SrCoGe3 (Cmmm)
functional: r2SCAN
ħω_p: 2.72 eV
√⟨v_F²⟩: 3.52 ×10⁵ m/s
figure of merit ρ_0λ: 26.0 ×10⁻¹⁶ Ω m²
min. plasma freq.: 1.82 eV
maximum plasma frequency: 3.64 eV
ρλ product along the best axis: 14.5 ×10⁻¹⁶ Ω m²

Mg2NiAg (P4/mmm)
functional: r2SCAN
ħω_p: 6.78 eV
√⟨v_F²⟩: 8.11 ×10⁵ m/s
figure of merit ρ_0λ: 9.34 ×10⁻¹⁶ Ω m²
min. plasma freq.: 5.95 eV
maximum plasma frequency: 7.17 eV
ρλ product along the best axis: 8.29 ×10⁻¹⁶ Ω m²

MnTiO3 (C2/m)
functional: r2SCAN+U
incompressibility: 116 GPa
measured: MnTiO3 (LiNbO3 structure (MnTiO3-II), R3c): bulk modulus = 158 GPa (single crystal, isothermal, K' assumed 4, diamond anvil cell XRD)

Mg2ScPN4 (Pmn21)
functional: HSE06
computed band gap: 4.03 eV

AgBiF5 (C2/c)
functional: r2SCAN
n(Ag 4d) per atom summed over filled states: 9.4
barycentre of the filled part of the Ag 4d band referenced to the valence band edge E_v: -2.38 eV
n(Bi 6s) per atom summed over filled states: 1.8
barycentre of the filled part of the Bi 6s band referenced to the valence band edge E_v: -7.84 eV
n(Bi 6p) per atom summed over filled states: 0.9
barycentre of the filled part of the Bi 6p band referenced to the valence band edge E_v: -4.93 eV

Mo4InGaC2 (P-6m2)
functional: r2SCAN
ε″ (interband, 0.5 eV): 52
ε″ (interband, 0.75 eV): 46
ε″ (interband, 1 eV): 33
ε″ (interband, 1.25 eV): 26
ε″ (interband, 1.5 eV): 23
ε″ (interband, 2 eV): 13

Y2CoGa (Amm2)
functional: r2SCAN
R(450 nm): 48 %
R(550 nm): 53 %
R(633 nm): 58 %
R(650 nm): 58 %

Ti2Ni3Zn2 (R-3m)
functional: r2SCAN
real permittivity ε′ at 633 nm: 2.5
Im(ε) at 633 nm: 19